Simulation summary

GaN, Al_{Ga}–Ca_{Ga} complex, charge 0, spin 1/2, about C1 symmetry, nucleus: N with 3 Ga at 1.96 to 1.98 Å and 1 Ca at 2.26 Å, with the most spin / r2SCAN on HSE06 geometries (remark: in a test radical the isotropic part was over 25% off the all-electron value) / ¹⁴N isotropic hyperfine coupling constant: 42.3 MHz / ¹⁴N dipolar HFCC A_dip (A∥ = A_iso + 2A_dip): 30.1 MHz
perovskite CaTiO3 with 1 K for Ca and 1 Nb for Ti in 8 formula units, one quasi-random cell, stress-free, space group P1 / r2SCAN+rVV10 (remark: not checked against measurements) / average bond length d_av of Ca: 2.490 angstrom / minimum bond length around Ca: 2.333 angstrom / effective CN of Ca atoms: 8 / maximum calcium offset with respect to its site in the ideal structure: 0.31 angstrom / average bond length d_av of K: 2.693 angstrom / minimum bond length around K: 2.491 angstrom
Sn segregant at the coincidence interface between Mo(110) and β-Si3N4(0001), 1 solute per 1.05 nm², 15:2 surface unit cell match, twist angle 19.5°, Si3N4 strain 3.6% and 1.5% / r²SCAN (remark: not checked against measurements; an idealized interface, with no sites tried inside the Si3N4; the fracture surfaces are metastable; the parted face has a broken bond, near which the guest sits; includes a transfer of charge that parted faces wouldn't have) / ΔE_seg (free surface) for a solute moving from a bulk Mo substitutional site onto the Si3N4 fracture surface, negative if bound: -2.53 eV
gas-phase dissociative electron attachment e⁻ + CrO2(OH)(OtBu) → CrO2(OH)⁻ + OtBu / ωB97M-V//ωB97X-D3(BJ) (remark: not checked against measurements; the double hybrid and the other functionals disagree) / thermochemical threshold at 0 K: 0.13 eV
H_i defect in amorphous In-Ti oxide, cation ratio In:Ti = 5:1, 155-atom supercell, sample 3, E_F at the CBM, referenced to ½H2 / r²SCAN (remark: a learned potential made the glass; not checked against measurements) / lowest defect formation energy over all sites, charge state +1: -1.09 eV / E_form at the most stable site (q = -1, hydride only for q = -1): 0.80 eV / minimum formation energy across sites in the -1 charge state (O–H configuration with two electrons trapped nearby): 0.11 eV
wurtzite GaN alloyed with Mg and Ti at 16.7% and 16.7% of the cation sites, respectively, (0001) thin film under +2% biaxial strain, one quasirandom Ga32Mg8Ti8N48 supercell / GGA-PBEsol (remark: not checked against measurements) / piezoelectrically stiffened longitudinal sound velocity along the c axis: 7.08 km s⁻¹
amorphous Ga-Zn oxide (Ga:Zn = 1:1), Ga atom (bonded to 4 O at 1.79 to 1.89 Å), defect-free, quenched sample 3 / HSE06 on r2SCAN geometries (remark: such values missed their lab check; a learned potential made the glass) / C_Q(⁷¹Ga): -12.5 MHz
gaseous MoCl3(NCMe), name: (acetonitrile)trichloromolybdenum / binary-encounter-Bethe (BEB) theory on G0W0 levels//ωB97X-D3(BJ) (remark: not checked against measurements) / total electron-impact ionization cross section at 70 eV: 23.2 Å² / total electron-impact ionization cross section at 100 eV: 22.3 Å² / total electron-impact ionization cross section at 200 eV: 17.3 Å² / total electron-impact ionization cross section at 500 eV: 10.0 Å² / total electron-impact ionization cross section at 1000 eV: 6.05 Å²
dimerized (100) face of Si0.5Ge0.5, each dimer carrying OH on its silicon atom and H on its germanium atom, with the OH groups zigzagging from side to side along the row, N atom (in C8H26N4Sn; bonded to H, 2 C and Sn; donating an H bond to O; N-C 1.47 Å, N-Sn 2.44 Å) of reacted Sn(NMe2)4 (turned into C8H26N4Sn (with H2 from the slab, on Ge)), surface coverage 0.82 nm⁻² / HSE06 ΔSCF on r2SCAN+rVV10 geometries (remark: not checked against measurements; one random arrangement of the alloy; other products may be lower) / XPS chemical shift of N 1s relative to nitrogen bonded to 2 C and Sn in gaseous tetrakis(dimethylamino)tin: 0.93 eV
amorphous SiBCN with 8% H (modelled as Si28B24N54C8H10), reaction B-C + CH3OH → B-OCH3 + H-C of one molecule with one B-C bond, at one 1.6 Å bond picked as typical, with the attacked B bonded to 2 N and 1 C, and the leaving C to 4 B at angles of 108°, 118° and 119° to the bond / PBE0-D3(BJ) on r2SCAN+rVV10 geometries (remark: the same calculation in r2SCAN+rVV10 missed its lab check on reaction energies; the glass is a bond-switching model; this glass's gap and easiest reactions may be those of defects) / energy of reaction from the separated gas molecule and glass, negative when energetically favored: 0.58 eV
(0001)-oriented α-Al2O3 with a hydroxylated surface (15.3 bridging OH sites/nm²), band of the O-H stretch of weakly hydrogen-bonded OH bonded to two Al (the highest in wavenumber of 3 such; 2 modes per cell) at the reacting site after the step Ru(dmbd)(CO)3 → Ru(dmbd)(CO)2* + CO (dmbd = 2,3-dimethylbutadiene), computational cell 1.4 nm² in area / r2SCAN+rVV10 (remark: not checked against measurements; the product may have lower forms) / out-of-plane IR intensity per cell: 62 km/mol
substitutional H on an O site in amorphous indium silicon oxide (In/Si = 14/1) / HSE (remark: a learned potential made the glass; not checked against measurements; only 6 of 12 sites gave a value) / standard deviation among sites of the energy per H to fill the vacancy from gaseous H2, empty vacancy at q = 0, filled vacancy at q = +1, Fermi level at the conduction band edge: 0.26 eV
amorphous-phase In2O3, O atom (neighbours In at 2.15 Å (which has 6 O), In at 2.17 Å (4 O), In at 2.18 Å (6 O), In at 2.24 Å (5 O); 2.6 Å from the defect) at an O vacancy with one H 2.1 Å away (charge -1; as H on metal; the missing O was bonded to 3 In; the metals nearest to the vacant site are In at 1.6 Å, In at 1.8 Å, In at 2.1 Å, In at 3.6 Å and In at 3.8 Å) / HSE06 ΔSCF on r2SCAN geometries (remark: not checked against measurements; a learned potential made the glass; it may ionize in a larger cell; metals trap two of the electrons, and in HSE06 such forms are almost never as stable as charge +1; without the cell's charged background, about 0.2 eV higher per unit of positive charge) / O 1s core-level shift (CLS) from the mean O binding energy in the pristine film: 0.43 eV
In-Ga-Zn oxide (amorphous, 2:1:2 metal atomic ratio), O atom (bonded to 2 In, 1 Ga and 1 Zn at 1.85 to 2.30 Å), quenched sample no. 5, free of defects / HSE06 on r2SCAN geometries (remark: such values missed their lab check; a learned potential made the glass) / ¹⁷O quadrupolar coupling constant C_Q: -3.63 MHz
HfZrO4 (Pc), Sr on Hf's site next to interstitial H, an ordered alloy, in its lowest form at each charge / HSE (remark: not checked against measurements) / relaxation volume at charge -3, Fermi level at the top of the valence band: 17.1 Å^3 / relaxation volume in charge state -3 with the Fermi level at the conduction band minimum: 11.9 Å^3 / ∂E^f/∂ε_biax, (001) plane, tensile ε > 0, q = -3, E_F = VBM: -204 meV/% / strain derivative of the defect formation energy under uniaxial tension along [100], charge state -3, Fermi level at the VBM: -10 meV/%
the reaction N2H4* → NH2NH* + H* on Mo(321) precovered with 1.8 acac per nm², 1.67 nm² cell, acac: acetylacetonate / r2SCAN+rVV10//rev-vdW-DF2 (remark: the same calculation in rev-vdW-DF2 missed its lab check on clean surfaces' barriers; the layer has a lower arrangement that the search missed; the clean surface's cell may differ in width) / coverage-induced shift of the transition-state energy from its clean-surface value, both relative to the gas phase: 0.02 eV